Computed values

| compound | space group | theory | remark | result |
|---|---|---|---|---|
| GeOSe | P2_1/c | r2SCAN+rVV10 | - | monolayer EA 3.46 eV; overall nucleus-to-nucleus thickness of the 2D sheet 4.90 Å; bulk layer spacing d 7.33 Å; closest atomic contact between neighboring layers 3.52 Å |
| WSe2 | P-6m2 | r2SCAN+rVV10 | - | monolayer EA 3.64 eV; overall nucleus-to-nucleus thickness of the 2D sheet 3.33 Å; strain ε of the layer when freed from the bulk 0.0 %; bulk layer spacing d 7.19 Å; closest atomic contact between neighboring layers 3.85 Å |
| C30H28Co2N6O10 | P-1 | r2SCAN+rVV10 | - | monolayer EA 2.45 eV; overall nucleus-to-nucleus thickness of the 2D sheet 6.14 Å; bulk layer spacing d 4.85 Å; closest atomic contact between neighboring layers 1.82 Å |
| ReTcS4 | P-1 | r2SCAN+rVV10 | - | monolayer EA 4.76 eV; overall nucleus-to-nucleus thickness of the 2D sheet 3.46 Å; strain ε of the layer when freed from the bulk 0.0 %; bulk layer spacing d 6.11 Å; closest atomic contact between neighboring layers 3.50 Å |
| MnPaI6 | C2/m | r2SCAN+U+rVV10 | - | monolayer EA 4.24 eV; single-layer total magnetization 6 μB per formula unit; overall nucleus-to-nucleus thickness of the 2D sheet 4.20 Å; bulk layer spacing d 6.39 Å; closest atomic contact between neighboring layers 4.20 Å |
| NaH2Cl | Cmcm | r2SCAN+rVV10 | - | monolayer EA 0.42 eV; overall nucleus-to-nucleus thickness of the 2D sheet 4.98 Å; bulk layer spacing d 5.46 Å; closest atomic contact between neighboring layers 2.30 Å |
| ZrOF2 | Pca2_1 | r2SCAN+rVV10 | - | monolayer EA 3.41 eV; overall nucleus-to-nucleus thickness of the 2D sheet 5.03 Å; strain ε of the layer when freed from the bulk 0.0 %; bulk layer spacing d 7.44 Å; closest atomic contact between neighboring layers 2.78 Å |
| UO2(SeO3) | P21/m | r2SCAN+rVV10 | - | monolayer EA 5.01 eV; overall nucleus-to-nucleus thickness of the 2D sheet 3.20 Å; bulk layer spacing d 5.27 Å; closest atomic contact between neighboring layers 2.86 Å |
| ordered PtSe1.5S0.5 | P-3m1 | r2SCAN+rVV10 | - | monolayer EA 4.44 eV; overall nucleus-to-nucleus thickness of the 2D sheet 2.72 Å; strain ε of the layer when freed from the bulk -1.0 %; bulk layer spacing d 5.30 Å; closest atomic contact between neighboring layers 3.37 Å |
| ScIBr2 | C2/m | r2SCAN+rVV10 | - | monolayer EA 4.11 eV; overall nucleus-to-nucleus thickness of the 2D sheet 3.40 Å; bulk layer spacing d 6.48 Å; closest atomic contact between neighboring layers 3.93 Å |
| ZrSnTe4 | Cmc21 | r2SCAN+rVV10 | - | monolayer EA 3.99 eV; overall nucleus-to-nucleus thickness of the 2D sheet 7.58 Å; bulk layer spacing d 8.22 Å; closest atomic contact between neighboring layers 3.87 Å |
| InAsSe3 | Cmc2_1 | r2SCAN+rVV10 | - | monolayer EA 4.48 eV; overall nucleus-to-nucleus thickness of the 2D sheet 6.64 Å; bulk layer spacing d 9.71 Å; closest atomic contact between neighboring layers 3.70 Å |
| BiAs2 | C2/m | r2SCAN+rVV10 | - | monolayer EA 3.70 eV; overall nucleus-to-nucleus thickness of the 2D sheet 3.77 Å; bulk layer spacing d 5.62 Å; closest atomic contact between neighboring layers 3.41 Å |
| Gd(NO3)(OH)2 | P21 | r2SCAN+rVV10 | - | monolayer EA 4.19 eV; overall nucleus-to-nucleus thickness of the 2D sheet 8.85 Å; bulk layer spacing d 7.61 Å; closest atomic contact between neighboring layers 1.85 Å |
| AcZnI | P-3m1 | r2SCAN+rVV10 | - | monolayer EA 4.14 eV; overall nucleus-to-nucleus thickness of the 2D sheet 8.52 Å; strain ε of the layer when freed from the bulk 0.0 %; bulk layer spacing d 11.84 Å; closest atomic contact between neighboring layers 4.23 Å |
| VS2 | R-3m | r2SCAN+rVV10 | - | monolayer EA 5.65 eV; single-layer total magnetization 1 μB per formula unit; overall nucleus-to-nucleus thickness of the 2D sheet 2.85 Å; strain ε of the layer when freed from the bulk 0.0 %; bulk layer spacing d 5.84 Å; closest atomic contact between neighboring layers 3.46 Å |
| SrCaI2Br2 | C2/m | r2SCAN+rVV10 | - | monolayer EA 2.47 eV; overall nucleus-to-nucleus thickness of the 2D sheet 3.70 Å; bulk layer spacing d 6.71 Å; closest atomic contact between neighboring layers 4.12 Å |
| SbAs2 | C2/m | r2SCAN+rVV10 | - | monolayer EA 3.94 eV; overall nucleus-to-nucleus thickness of the 2D sheet 1.76 Å; bulk layer spacing d 3.72 Å; closest atomic contact between neighboring layers 3.20 Å |
| YICl | C2/m | r2SCAN+rVV10 | - | monolayer EA 3.49 eV; overall nucleus-to-nucleus thickness of the 2D sheet 4.54 Å; strain ε of the layer when freed from the bulk 0.0 %; bulk layer spacing d 7.08 Å; closest atomic contact between neighboring layers 3.97 Å |
| PbLa2Br2 | P-3m1 | r2SCAN+rVV10 | - | monolayer EA 3.72 eV; overall nucleus-to-nucleus thickness of the 2D sheet 7.04 Å; strain ε of the layer when freed from the bulk -1.1 %; bulk layer spacing d 9.54 Å; closest atomic contact between neighboring layers 3.77 Å |
| NbOI2 | C2 | r2SCAN+rVV10 | - | monolayer EA 4.38 eV; overall nucleus-to-nucleus thickness of the 2D sheet 4.60 Å; bulk layer spacing d 7.40 Å; closest atomic contact between neighboring layers 4.00 Å |
| Pr(NH2SO3)3·2H2O | P-1 | r2SCAN+rVV10 | 4f levels left out | monolayer EA 1.28 eV; overall nucleus-to-nucleus thickness of the 2D sheet 7.66 Å; bulk layer spacing d 7.89 Å; closest atomic contact between neighboring layers 1.83 Å |
| Y2CBr2 | P-3m1 | r2SCAN+rVV10 | - | monolayer EA 4.70 eV; overall nucleus-to-nucleus thickness of the 2D sheet 6.51 Å; strain ε of the layer when freed from the bulk 0.0 %; bulk layer spacing d 9.73 Å; closest atomic contact between neighboring layers 3.88 Å |
| Gd2SnAt2 | P-3m1 | r2SCAN+rVV10 | - | monolayer EA 3.98 eV; overall nucleus-to-nucleus thickness of the 2D sheet 7.49 Å; strain ε of the layer when freed from the bulk 0.0 %; bulk layer spacing d 10.98 Å; closest atomic contact between neighboring layers 4.32 Å |